## Mo [Im-3m], I trapped at a vacancy
RPBE on rescaled r²SCAN geometries results
remark: not checked against measurements; the small cell strains the interstitial, raising its energy
common logarithm of the vacancy content per matrix atom that puts half of the I in I–vacancy complexes at 100 °C: -131.2
common logarithm of the vacancy content per matrix atom that puts half of the I in I–vacancy complexes at 400 °C: -72.5
common logarithm of the vacancy content per matrix atom that puts half of the I in I–vacancy complexes at 800 °C: -45.2

## TiSi$_{2}$ [Fddd], I at a vacancy trap on the Si sublattice
RPBE on rescaled r²SCAN geometries results
remark: not checked against measurements; the small cell strains the interstitial, raising its energy
common logarithm of the vacancy content per matrix atom that puts half of the I in I–vacancy complexes at 100 °C: -61.2
common logarithm of the vacancy content per matrix atom that puts half of the I in I–vacancy complexes at 400 °C: -34.0
common logarithm of the vacancy content per matrix atom that puts half of the I in I–vacancy complexes at 800 °C: -21.4